compound  symmetry  method  remark  energy of mixing from ZrMoO5 and HfMoO5 in the C2/c structure [meV/atom]
Mo$_{2}$ZrHfO$_{10}$  #2  WC  doubtful: it includes the strain energy of another functional's geometry  -0.237